Calculated properties

Crystal  Symmetry  System  Theory  Result
tetragonal Mg2Ag5Cd  P4/mmm, No. 123  -  r²SCAN+rVV10  crystallographic density Dx 8.25 g/cm^3; energy above the convex hull of competing phases 17 meV per atom; cohesive energy 2.72 eV/atom; electronic density of states at the Fermi level N(EF) 0.26 per eV per atom
monoclinic YGa3N4  Cm, No. 8  -  r2SCAN  magnetization M 0.00 μ_B/atom
tetragonal LaNi2As2  P4/nmm, No. 129  -  r2SCAN  enthalpy of formation -0.93 eV/atom
triclinic Li2MgFeSi5O13  P-1, No. 2  -  HSE06  theoretical direct band gap 3.97 eV
L21 Ni2NbAl  -  (211) slab, spin-restricted  r2SCAN  work function Φ 4.12 eV
cubic Zr6Pd7Ga16  Fm-3m, No. 225  -  r2SCAN  enthalpy of formation -0.63 eV/atom
orthorhombic Ca3RhGa3  Cmcm, No. 63  -  r2SCAN  bulk modulus 54 GPa
tetragonal Ti2WIn  P4/mmm, No. 123  -  r2SCAN  shear elastic modulus 71 GPa; Young's modulus E 183 GPa